First-principles data

HSE06 hybrid DFT predicts that BaCdO2 (Pnma) has a calculated E_gap of 2.3 eV.
HSE06 hybrid DFT gives cuprite (cuprous oxide) a calculated E_gap of 2.0 eV. Measurements on Cu2O (Pn-3m) find a band gap of 2.17 eV.
HSE06+D3 predicts that Au2SnSeS2 (Cmc21) has a calculated E_gap of 2.1 eV.
HSE06 hybrid DFT gives calcium pyroborate (P21/c) a calculated E_gap of 6.5 eV.
HSE06+D3 gives YAgS2 (R3m) a calculated E_gap of 2.5 eV.
r2SCAN meta-GGA gives chalcopyrite ZnGeSb2 (remark: without spin-orbit coupling) a calculated E_gap of 0.1 eV.
HSE06 hybrid DFT gives Bi6SeO12 (R-3) a calculated E_gap of 3.0 eV.
HSE06 hybrid DFT predicts that AgZn2AlTe4 (I-42m) has a calculated E_gap of 2.1 eV.